amorphous-phase InGaZnO₄, Zn atom (neighbours O at 1.92, 1.94, 1.96 and 2.15 Å; nearest metal In at 2.88 Å; 3.4 Å from the defect) at an O vacancy (charge +2; the missing O was bonded to 2 Ga and 1 Zn; nearest metals Zn at 1.8 Å, Ga at 2.2 Å, Ga at 2.3 Å, Zn at 2.9 Å and Zn at 3.4 Å) by DFT (r2SCAN) (remark: not checked against measurements; a learned potential made the glass; without the cell's charged background, about 0.2 eV higher per unit of positive charge; with the core hole its sign may differ) → initial-state Zn 1s binding energy relative to the average for zinc in the defect-free film -0.03 eV, Zn 1s binding energy shift without final-state effects, relative to the same atom in the absence of the defect -0.83 eV